First-principles data

α-Ga2O3 (space group R-3c), Li substituting for Ga, 1 in 16; PBEsol; total magnetic moment per cell: 1.999 μ_B; highest spin moment of any atom: 0.194 μ_B
Al7P5As2 (space group R3m), neutral point defect V_Al (site 5 of 7), simulation box of 56 atoms; PBEsol+SOC (remark: doubtful: the moment doesn't fit the electron count, so bands are partly filled on this k-mesh); total magnetic moment per cell: 1.199 μ_B; highest spin moment of any atom: 0.236 μ_B; largest single-atom μ_orb (magnitude): 0.003 μ_B
K2Ca2PAs (space group P4mm), neutral point defect V_Ca, simulation box of 24 atoms; PBEsol; total magnetic moment per cell: 2 μ_B; highest spin moment of any atom: 0.319 μ_B
YWN3 (space group R3c), Se substituting for N, 1 in 24; LDA (remark: doubtful); total magnetic moment per cell: 0.489 μ_B; highest spin moment of any atom: 0.143 μ_B